Computed values

According to PBE, Rb2WO4 [C2/m] has a computed bandgap energy of 4.75 eV.